{"formula": "VNi9Sn2", "sg": "P4/mmm", "xc": "DFT-r2SCAN", "Fermi-level density of states [per eV per atom]": 0.39}
{"formula": "Ti4O3N", "sg": "Pm-3m", "xc": "DFT-r2SCAN", "small-sphere absorption in water over the 400–700 nm range [μm²/μm³]": 28, "small-sphere absorption in water over the 700–1350 nm range [μm²/μm³]": 2.5}
{"formula": "Th2H2Se3", "sg": "Immm", "xc": "DFT-r2SCAN", "electron effective mass along a [m_e]": 0.48, "electron effective mass along [001] [m_e]": 1.8, "effective electron mass in the b direction [m_e]": 3.0}
{"formula": "BaCa6O(PO4)4", "sg": "R-3m", "xc": "DFT-r2SCAN", "shortest P–O distance [angstrom]": 1.53, "shortest Ca–O distance [angstrom]": 2.36, "shortest Ba–O distance [angstrom]": 2.82}
{"formula": "Sc3NiIr", "sg": "Pmmn", "xc": "DFT-r2SCAN", "computed band gap with SOC [eV]": 0.00}
{"formula": "YZr3Rh4", "sg": "R-3m", "xc": "DFT-r2SCAN", "perceptual lightness L*": 76, "a* (CIELAB colour)": 1, "yellowness (b*)": 9, "C* value in CIELAB color space": 9}
{"formula": "Sr2PtZn", "sg": "P2_1/m", "xc": "DFT-r2SCAN", "Fermi-level density of states [per eV per atom]": 0.57}
{"formula": "Cs2Tl3Sb", "sg": "C2/c", "xc": "DFT-r2SCAN", "shortest Tl–Sb distance [angstrom]": 3.08, "shortest Cs–Tl distance [angstrom]": 3.92}
{"formula": "Pd2SnBi", "sg": "Pmmn", "xc": "DFT-r2SCAN", "resistivity × MFP, worst axis [×10⁻¹⁶ Ω m²]": 14.1}
{"formula": "TiAgIn", "sg": "Cmcm", "xc": "DFT-r2SCAN", "resistivity × MFP, worst axis [×10⁻¹⁶ Ω m²]": 47.6}
{"formula": "La3AsP2", "sg": "I4/mmm", "xc": "r2SCAN+rVV10", "imaginary part of the dielectric constant due to interband transitions at 3 eV": 7.6, "imaginary part of the dielectric constant due to interband transitions at 5 eV": 7.0}
{"formula": "K2HF", "sg": "R-3m", "xc": "DFT-r2SCAN", "V_zz at the K nucleus [×10²¹ V/m²]": 0.101, "asymmetry parameter η of the K EFG tensor": 0.00, "magnitude of the K quadrupole coupling constant [MHz]": 0.148, "highest pure quadrupole resonance frequency of potassium [MHz]": 0.074, "V_zz at the H nucleus [×10²¹ V/m²]": 0.016, "asymmetry parameter η of the H EFG tensor": 0.00}
{"formula": "IrCuGa4", "sg": "I4_1/amd", "case": "193Ir Mössbauer parameters", "xc": "DFT-r2SCAN", "Ir isomer shift δ (vs. Ir metal) [mm/s]": 0.69}
{"formula": "RbPuGeTe3", "sg": "P2_1/m", "xc": "r2SCAN+rVV10", "effective electron mass in the b direction [m_e]": 0.63, "electron effective mass in a direction tilted 4 degrees from the a axis [m_e]": 5.1, "m_e* at 4° from the ab-plane normal [m_e]": 42}
{"formula": "ScMgNi4", "sg": "F-43m", "xc": "DFT-r2SCAN", "imaginary part of the dielectric constant due to interband transitions at 3 eV": 12, "imaginary part of the dielectric constant due to interband transitions at 5 eV": 8.0}
{"formula": "Ag2AuGa2", "sg": "C2/c", "xc": "DFT-r2SCAN", "Fermi-level density of states [per eV per atom]": 0.27}
{"formula": "La2Mo2Si2C", "sg": "C2/m", "xc": "DFT-r2SCAN", "V_zz at the La nucleus [×10²¹ V/m²]": -2.44, "asymmetry parameter η of the La EFG tensor": 0.83, "magnitude of the La quadrupole coupling constant [MHz]": 12.2, "highest pure quadrupole resonance frequency of lanthanum [MHz]": 2.41, "V_zz at the Mo nucleus [×10²¹ V/m²]": 8.05, "asymmetry parameter η of the Mo EFG tensor": 0.87}
{"formula": "FrLuCuS3", "sg": "Cmcm", "xc": "DFT-HSE06", "computed lowest direct bandgap [eV]": 0.96}
{"formula": "LaAg2Ga", "sg": "Amm2", "xc": "DFT-r2SCAN", "remark": "metallic, and in good metals electrons carry most of the heat", "Pugh's ductility index (B/G)": 3.07, "longitudinal wave velocity [km/s]": 3.60, "transverse wave speed c_T [km/s]": 1.72, "mean sound speed [km/s]": 1.93, "Debye temperature [K]": 205, "κ_min [W m⁻¹ K⁻¹]": 0.50}
{"formula": "Ca4Ta6O19", "sg": "I23", "xc": "r2SCAN shifted to the HSE06 gap", "long-wavelength limit of the optical refractive index n_∞": 1.99, "high-frequency dielectric constant ε_∞": 3.97, "refractive index at a wavelength of 589 nm": 2.04, "Abbe number (ν_d)": 31, "E_onset (direct absorption, α = 1/μm) [eV]": 4.55, "computed absorption onset relative to the band gap [eV]": 0.23}
{"formula": "Pd4Au5Ga", "sg": "C2/m", "xc": "DFT-r2SCAN", "real permittivity ε′ at 633 nm": -8.5, "imaginary part of the relative permittivity at 633 nm": 17}
{"formula": "Ba2GeTe2Se2", "sg": "P21/m", "xc": "r2SCAN+rVV10", "tellurium 5s band centre (filled states only, valence band top at zero) [eV]": -10.30, "Te 5p orbital occupancy per atom": 4.8, "tellurium 5p band centre (filled states only, valence band top at zero) [eV]": -1.63, "Se 4p orbital occupancy per atom": 4.9, "selenium 4p band centre (filled states only, valence band top at zero) [eV]": -2.25}
{"formula": "Ba2SiTe2Se2", "sg": "P21/m", "xc": "r2SCAN+rVV10", "tellurium 5p band centre (filled states only, valence band top at zero) [eV]": -1.59, "Se 4p orbital occupancy per atom": 4.9, "selenium 4p band centre (filled states only, valence band top at zero) [eV]": -2.25}
{"formula": "Na2PbCeSe4", "sg": "P2/m", "xc": "DFT-HSE06", "computed VBM–CBM gap [eV]": 1.0}